Computed values

Formula  Symmetry  Method  Computed absorption threshold measured from the band-gap energy [eV]  Threshold energy for direct absorption of 10 per micrometer [eV]  Absorption coefficient at 589 nm from direct transitions [per μm]  Ideal PCE at 0.5 μm absorber thickness (direct transitions only) [%]
Na₃Ca₂WO₆  C2/m  r²SCAN+U shifted to the HSE06 gap  0.20  4.56  2.0  7.1
Tl2F3  C2/m  r²SCAN shifted to the HSE06 gap  0.52  3.36  0.00  4.9
Ba₆P₃N  R-3  r²SCAN+rVV10 shifted to the HSE06 gap  0.35  1.99  8.2  23.7
K₅AmO₅  C2/m  r²SCAN shifted to the HSE06 gap  0.84  3.97  0.00  1.3
BaGeP₂  I-42d  r²SCAN+rVV10 shifted to the HSE06 gap  0.99  2.53  1.0  11.0
Ta₂Co₂AlSb  I-42d  r²SCAN shifted to the HSE06 gap  0.30  2.04  13  25.2
K₂CeYTe₄  P2/m  r²SCAN+rVV10 shifted to the HSE06 gap  1.00  3.55  0.17  7.0
Li₂PbPuBr₈  P-1  r²SCAN+rVV10 shifted to the HSE06 gap  0.22  4.38  4.8  25.1
ScCrS₃  R-3  r²SCAN shifted to the HSE06 gap  0.31  2.16  5.0  17.8
Fe₃Se₄S₂  Pm  r²SCAN shifted to the HSE06 gap  0.30  2.01  14  21.3
K₂CdSbH  P2₁/m  r²SCAN+rVV10 shifted to the HSE06 gap  0.23  2.43  2.3  24.3
Ba₅Ir₂O₉  P321  r²SCAN shifted to the HSE06 gap  0.20  2.58  3.0  24.4
Ca₅GeBi₂  Pnma  r²SCAN+rVV10 shifted to the HSE06 gap  0.37  1.51  33  14.8
KSr₂AcSe₄  P2/m  r²SCAN+rVV10 shifted to the HSE06 gap  0.88  3.51  0.00  4.0
ZrSe₂  P2₁/m  r²SCAN shifted to the HSE06 gap  0.36  1.80  20  21.8
LaTiO₃  R-3c  r²SCAN+U shifted to the HSE06 gap  0.50  2.50  0.00  9.3